| Formula | Space group | System | Functional | Remark | Result |
|---|---|---|---|---|---|
| adsorbed BCl₃ on CH₃-terminated amorphous SiO₂, with 4.1 CH₃ per nm² bonded to surface Si | - | coverage 0.69 per nm², reacted: split into BCH3Cl2 (with CH3 from the surface, unbound) and Cl (on Si), 1 B-Cl bond opened | rev-vdW-DF2//r²SCAN+rVV10 | not checked against measurements; one small patch, and a learned potential made the glass; other products may be lower | reactive adsorption energy from the gas (negative if exothermic) -0.66 eV |
| an O vacancy near the interface of SiO2 on the polar faces of 4H-SiC | - | 3.1 Å into the amorphous SiO2 from interface 1, the Si face, (0001), of 4H-SiC against SiO2, total charge 0, reaction: Si-Si + H2O → Si-OH + H-Si | HISS | one path at one site in one model; not checked against measurements | E_IS − E(site⁰) − E(H₂O, gas) -0.01 eV; energy change from the isolated neutral site and gaseous H₂O to the final state -0.95 eV |
| F_O defect in a-In-Ga-Zn-O with a cation ratio of In:Ga:Zn = 10:1:1 | - | charge -1, as a fluoride ion, with two electrons trapped near it, with F bonded to In at 2.31 Å, In at 2.32 Å, In at 2.34 Å | DFT (r2SCAN) | a learned potential made the glass; the ion has left its site, so it's more like an interstitial near a neutral vacancy; in a larger cell the conduction band may take its electrons | highest harmonic wavenumber of the defect with the host atoms frozen 298 cm-1; Bader partial charge on that fluorine -0.82 e |
| bare Mo(110) following hydrogen adsorption, 21.5 × 10¹⁴ cm⁻² H added | - | removal of one surface atom as Mo(g), 0.84 nm² surface cell | r²SCAN+rVV10 | not checked against measurements; an upper bound | removal energy at the easiest site found, with any ligands taken from the surface 6.17 eV |
| tetragonal (P42/nmc) ZrO₂:Sr with Sr at a cation-site fraction of 9.38% and compensating V_O at an O-site fraction of 4.69% | - | fully relaxed, single Zr₂₉Sr₃O₆₁ SQS | hybrid DFT (HSE06) | not checked against measurements; the tetragonal cell is distorted, and is tetragonal only on average; nearer to cubic than to tetragonal | calculated energy gap (counting any defect levels) 5.23 eV |
| GaAs(110) slab with 2.2 HF per nm² adsorbed on its originally bare surface | - | reaction HF(g) → HF(surface, split or whole), 1.35 nm² surface cell | RPA@PBEsol//r²SCAN+rVV10 | r2SCAN+rVV10 missed its lab check on metals | avg. reaction energy, zero to current coverage -0.84 eV |
| reaction Co(tmeda)Cl2* → Co(CH3N(CH2)CH2CH2N(CH3)CH3)Cl2* + H* on Co/Si-terminated CoSi(100) | - | tmeda: tetramethylethylenediamine | rev-vdW-DF2 | this method missed its lab check; the barrier may be far too high, as the path may not begin at the reactant's lowest pose | transition-state energy relative to the adsorbed reactant 1.22 eV; apparent activation energy relative to the gas-phase reactant -2.50 eV |
| non-crystalline InGaZnO₄ formed by cooling at 270 kelvin per picosecond | - | In atom (bonded to 5 O; 3.52 Å from the defect) at an O vacancy holding one H (charge -1; as H on metal; the missing O was bonded to 2 In and 2 Zn; nearest metals Zn at 1.9 Å, In at 2.0 Å, In at 2.5 Å, Zn at 2.8 Å and In at 3.5 Å) | DFT (r2SCAN) | such values missed their lab check, which had only other elements; a learned potential made the glass; metals trap two of the electrons, and in HSE06 such forms are almost never as stable as charge +1; includes a lasting rearrangement of the glass | nuclear quadrupole interaction constant C_Q(¹¹⁵In) 195 MHz; quadrupolar asymmetry parameter η_Q 0.74 |
| clean NiSi(010) slab (Miller indices referred to the Pnma cell with b shortest) | - | surface Ni atom (bonded to H and 4 Si, and to Si of the adsorbate; 0.1 Å above the adsorbate-free surface's top heavy atom) beside reacted trisilylamine (split into H7NSi3 (on Ni and Si), H (on Si) and H (on Ni)), surface coverage 0.89 nm⁻² | r²SCAN ΔSCF on r²SCAN+rVV10 geometries | its lab check passed, but had no case like this; the thin slab distorts; the surface is metastable, as it has a lower form; other products may be lower | binding energy offset of the nickel 2p3/2 photoemission peak from the substrate's own peak -0.50 eV; initial-state contribution to the substrate-referenced nickel 2p3/2 binding-energy shift -0.44 eV; ΔBE_final(Ni 2p3/2) vs. substrate peak -0.06 eV |
| surface reaction RhCl(PF₃)₂(ads) + AlCl₃(ads) → Rh(PF₃)₂(ads) + AlCl₄(ads) on Al/Rh-terminated RhAl(110) | - | - | optB88-vdW//rev-vdW-DF2 | this method puts whole depositions too far uphill | surface reaction energy ΔE, each adsorbate in its own cell -0.52 eV |
| silicon | Fd-3m | knocked-on silicon atom, E_PKA = 27.1 eV, one run, T = 0 K, 144 atoms, CN = 4 (Si), initial velocity along [-0.04 -0.73 1], 35° off the PKA→bonded neighbor vector, impact parameter b = 0.6 Å to Si 3.8 Å ahead | r²SCAN molecular dynamics | from the last frame, without relaxing | number of silicon vacancies remaining 1; number of displaced atoms remaining (interstitial, off-site or antisite) 1; number of same-species replacements 2; final PKA displacement 4.3 Å |
| thermal ALD of RhSi on Si-terminated MnP-type RhSi(011) (axes b < a < c) from Rh(C2H4)2Cp, then SiH4 | - | doses: 10 Pa for 2 s then 100 Pa for 10 s, with 5 s purges | a mean-field microkinetic model on rev-vdW-DF2 (worse than guessing on published processes) | this model missed its lab check; the model has no sink for the precursor's carbon, so any that stays limits growth; no growth of RhSi, with solid SiC favoured; that may be false, as this functional puts deposition too far uphill | net growth per cycle of rhodium at a deposition temperature of 100 °C 0.00 atoms/nm²; net growth per cycle of silicon at a deposition temperature of 100 °C 0.00 atoms/nm²; net growth per cycle of rhodium at a deposition temperature of 200 °C 0.00 atoms/nm²; net growth per cycle of silicon at a deposition temperature of 200 °C 0.00 atoms/nm² |
| free pair of neutral silicon and barium atoms | - | spin-polarized (unrestricted), lowest state found | scalar-relativistic r²SCAN | - | excess of α over β electrons at an interatomic distance of 2 Å 0.00; excess of α over β electrons at an interatomic distance of 2.2 Å 0.00; excess of α over β electrons at an interatomic distance of 2.4 Å 2 |
| a-InGaZnO (In:Ga:Zn = 3:2:1) | - | Zn atom (bonded to 4 O; 3.77 Å from the defect) at interstitial H (charge -1; as H on metal; nearest metals In at 1.7 Å, In at 2.0 Å, Ga at 2.6 Å, Ga at 2.7 Å and Ga at 3.5 Å) | HSE06 on r²SCAN geometries | such values missed their lab check; a learned potential made the glass; usually not the lowest form at this charge | ⁶⁷Zn quadrupolar coupling constant C_Q 23.9 MHz |
| one Au atom on free-standing pristine monolayer 1H-MoS2, at 4% biaxial tension | - | - | RPBE on r²SCAN+rVV10 geometries | not checked against measurements | activation energy for penetration of the sheet from the site where it lands 3.87 eV |
| cobalt aluminide | Pm-3m | boron trapped by the cobalt vacancy, B coordinated by 8 Al and 6 Co | r²SCAN+rVV10 on rescaled r²SCAN geometries | not checked against measurements; run without spin, though r2SCAN would give the crystal moments | vacancy trapping energy of interstitial boron neglecting zero-point energy (positive when trapping is favorable) 1.56 eV; E_b(B–vacancy) for interstitial B (positive = bound, incl. r²SCAN ZPE) 1.65 eV |
| clean (111) surface of copper | - | reaction Co(CO)3(NO) → Co(CO)2(NO)* + CO*, 0.88 nm² supercell | r²SCAN+rVV10 | - | QTAIM charge of the reacting Cu atom at the transition state 0.10 e; QTAIM charge of the reacting Co atom at the transition state 0.68 e; QTAIM charge of the reacting C atom at the transition state 0.78 e |
| monoclinic ZrO₂(-111), hydroxylated (4.5 bridging OH per nm²) | - | MoO2Cl2 adsorbed on a full inhibitor layer of butanal (bound by butanal + H* → C4H9O*; 3.0 per nm²), 1.33 nm² supercell | r²SCAN+rVV10 | not checked against measurements; it binds more strongly between the inhibitors | molecular adsorption energy (negative if bound) -1.43 eV |
| bare wurtzite ZnO(10-10) | - | ordered monolayer of the thiol C18H38S (R-SH → RS* + H*, R = octadecyl, H* on a surface anion), Γ = 2.98 molecules nm⁻², 1/cell | BEEF-vdW on rev-vdW-DF2 geometries | not checked against measurements | average reaction energy per adsorbate (uncoated surface and gas as reference, negative = favourable) -2.75 eV |
| Ca-doped polar orthorhombic HfO₂ (Pca2₁) with Ca on 3.12% of cation sites and charge-compensating vacancies on 1.56% of O sites | - | (111) film, biaxial strain ε = +3%, one quasi-random cation arrangement in a Hf₃₁CaO₆₃ cell | r²SCAN+rVV10 | - | unit-cell volume per cation site 34.37 Å^3; avg. polar displacement of anions vs. ideal fluorite lattice sites 0.237 Å; average in-plane normal stress, (σ_1 + σ_2)/2, tension positive 8.9 GPa |
| polar orthorhombic (Pca21) HfO2 with Sc on 6.25% of the cation sites and compensating vacancies on 1.56% of the O sites | - | (111) film at -3% biaxial strain, one quasi-random Hf30Sc2O63 cell, single domain, axis 1 the long one and 3 along the polarization as counted from fluorite | DFT (LDA) | not checked against measurements | elastic stiffness C11 466 GPa; elastic stiffness C22 426 GPa; elastic stiffness C33 405 GPa; elastic stiffness C23 155 GPa; elastic stiffness C13 169 GPa; elastic stiffness C12 213 GPa |
| clean α-Al₂O₃(0001) surface | - | surface O atom (bonded to 3 Al, and to Sn of the adsorbate; 0.1 Å below the adsorbate-free surface's top heavy atom; one of 3 alike) beside reacted SnCl4 (split into Cl3Sn (on Al and O) and Cl (on Al)), surface coverage 0.73 nm⁻² | r²SCAN ΔSCF on r²SCAN+rVV10 geometries | its lab check passed, but had no case like this; other products may be lower | O 1s XPS binding energy referred to the vacuum level of the surface before adsorption and calibrated to a single measured peak 536.93 eV; binding energy offset of the oxygen 1s photoemission peak from the substrate's own peak 1.59 eV; initial-state contribution to the substrate-referenced oxygen 1s binding-energy shift 1.75 eV; ΔBE_final(O 1s) vs. substrate peak -0.16 eV |
| clean (0001) surface of ruthenium | - | reaction OctPO3H2 → C8H18O3P* + H* (by C-H scission; OctPO3H2 = octylphosphonic acid), 1.57 nm² supercell | rev-vdW-DF2//r²SCAN+rVV10 | not checked against measurements | E(adsorbed products) − E(separated reactants), with the surface annealed -2.19 eV |
| superlattice of alternating rutile TiO₂ and SiO₂ layers in the (100) orientation | - | 1 and 1 cation planes in turn, stress-free, space group Cmmm, the ideal rutile cell's axes | DFT-PBEsol | not checked against measurements | lattice parameter along the a axis 4.431 Å; cell length b 4.431 Å; unit-cell edge length c 2.783 Å; cell volume per formula unit 27.32 Å^3; largest cell-angle deviation Δθ_max from 90° 0.5 degrees |
| capacitor at V = 0 (film: wurtzite Al₀.₆₇Sc₀.₃₃N (0001), both electrodes: TiN (111) with Ti termination) | - | 10-cation-layer film, minority cations ordered in zigzag chains, NaCl-type TiN electrodes strained to the film's lattice, monodomain, sharp interfaces | TASK on r²SCAN+rVV10 geometries | not checked against measurements; the electrode is strained by up to 5.6% | out-of-plane electric field E_z inside the film (negative if antiparallel to P) 5.3 MV/cm |
| amorphous In₂O₃ containing an H_i defect | - | sample-averaged | hybrid DFT (HSE06) | a learned potential made the glass; not checked against measurements; the RPA puts such levels lower in energy | thermodynamic transition level (+1/-1) below E_C (most favorable site per charge state, only hydride configurations at q = -1) -1.38 eV |
| an isolated pair of neutral Si and Ag atoms | - | lowest electronic state found, positive if the Ag end is positive | scalar-relativistic r²SCAN | - | μ at 0.5 Å separation 1.04 D; μ at 0.6 Å separation 2.26 D; μ at 0.7 Å separation 2.79 D; μ at 0.8 Å separation 3.07 D; μ at 0.9 Å separation 0.42 D; μ at 1 Å separation 0.12 D |
| substitution step from [WO₂(OH)₂(H₂O)₂] + HF to [WO₂F(OH)(H₂O)₂] + H₂O in water | - | - | r²SCAN-D4/SMD//B3LYP-D4 with 12 explicit outer waters | not checked against measurements, and ωB97M-V/SMD's mean absolute error on binding constants is 1.8 log units | log10(K_eq) at T = 25 °C 1.7 |
| gaseous GeI3 | - | name: triiodogermyl radical | ωB97X-D3(BJ) | - | distance from central Ge to ligand I 2.490 Å; angle I-Ge-I 109 degrees |
| clean (110) surface of tungsten | - | reaction HfCl4 → HfCl3* + Cl* at a full inhibitor layer of benzotriazole (bound by benzotriazole → C6H5N3*; 2.0 per nm²), 1.48 nm² supercell | optB88-vdW//r²SCAN+rVV10 | not checked against measurements | apparent barrier (transition state vs. separated reactants) -1.07 eV; reaction barrier from the adsorbed state 0.31 eV; ΔE_TS, inhibited minus uninhibited surface, each at its best site 1.37 eV; reaction energy with the products still adsorbed, referenced to the separated reactants -1.81 eV |
| free pair of neutral helium and iridium atoms | - | lowest-lying state found, measured from the free-atom dissociation limit | scalar-relativistic Hartree-Fock | not checked against measurements | pair interaction energy at an interatomic distance of 0.35 Å 696.3 eV; pair interaction energy at an interatomic distance of 0.4 Å 491.7 eV; pair interaction energy at an interatomic distance of 0.45 Å 353.3 eV; pair interaction energy at an interatomic distance of 0.5 Å 257.7 eV |
| monoclinic HfO2 | P21/c | C on O's site next to a vacancy of O, in its lowest form at each charge | hybrid DFT (HSE06) | its two charges lie on unlike sites or axes; not checked against measurements | transition level ε(−1/−2) measured from the VBM 4.83 eV; ∂(ε(-1/-2) − E_VBM)/∂P 8 meV/GPa; pressure coefficient of the energy separation from the (-1/-2) level up to the CBM -8 meV/GPa |